{"compound": "HfTiO", "space_group": "P2/c", "system": "2 + 2 superlattice", "method": "PBEsol+DMFT", "calculated bandgap [eV]": 0.00}
{"compound": "CaCdGa3", "space_group": "#119", "method": "rev-vdW-DF2", "calculated bandgap [eV]": 0.00}
{"compound": "Ca2Cu2BiSb", "space_group": "P-4m2", "system": "1 + 1 superlattice", "method": "DFT (LDA)", "calculated bandgap [eV]": 0.00}
{"compound": "Zr2SnPt", "space_group": "#12", "system": "2 + 2 superlattice", "method": "hybrid DFT (HSE06)", "calculated bandgap [eV]": 0.00}
{"compound": "BeAlGaTe4", "space_group": "#82", "system": "1 + 1 superlattice", "method": "rSCAN", "calculated bandgap [eV]": 1.18}
{"compound": "LuBiO4", "space_group": "#15", "method": "hybrid DFT (HSE06)", "remark": "doubtful: the cell may not be fully relaxed", "calculated bandgap [eV]": 2.27}
{"compound": "TiWSi2O8", "space_group": "Imm2", "system": "1 + 1 superlattice", "method": "PBEsol+SOC", "calculated bandgap [eV]": 0.00}
{"compound": "NbCoSi", "space_group": "#216", "method": "hybrid DFT (HSE06)", "calculated bandgap [eV]": 1.58}